Calculations on (3-aminopropyl)triethoxysilane adsorbed on SiOCH model surface of methylated a-SiO2 (2.8 Si-CH3/nm², 1.4 OH/nm²) (slab cell with a surface area of 1.45 nm²) with transition-state theory on optB88-vdW//r2SCAN+rVV10 (remark: not checked against measurements; one patch of a glass that a learned potential made; the slab may have a lower form) yield an Arrhenius E_des for intact molecular desorption at 250 °C of 1.53 eV, a log10 of the rate constant for non-dissociative desorption in s⁻¹ at 150 °C of 2.7, a log10 of the rate constant for non-dissociative desorption in s⁻¹ at 250 °C of 6.2, a log10 of the rate constant for non-dissociative desorption in s⁻¹ at 350 °C of 8.5 and a log10 of the rate constant for non-dissociative desorption in s⁻¹ at 450 °C of 10.2.